Computed values

r²SCAN predicts that O_i^0 in tetragonal Pt2Pd9Ag in P4/mmm, #123 (24-atom host supercell) has a near-Fermi-level density of states (DOS, window half-width ≈ 0.4 eV) of 1.324 states/eV per atom. SCAN+rVV10 predicts that cubic Pd2AgSe4 in Fd-3m, #227 has a near-Fermi-level density of states (DOS, window half-width ≈ 0.4 eV) of 0.485 states/eV per atom. r²SCAN predicts that Fe_Ni in tetragonal PdNiZn5 in P4/mmm, #123 (1 in every 4 substituted) has a near-Fermi-level density of states (DOS, window half-width ≈ 0.4 eV) of 0.339 states/eV per atom, a spin polarization near E_F of -6.67 % and a maximum spin magnetic moment on a single atom of 2.432 μB. r²SCAN predicts that trigonal YScAu2Ge2 in P3m1, #156 (remark: doubtful: the average over energy may be far from the value at the Fermi level itself, and can even change the other way) has a near-Fermi-level density of states (DOS, window half-width ≈ 0.4 eV) of 0.406 states/eV per atom.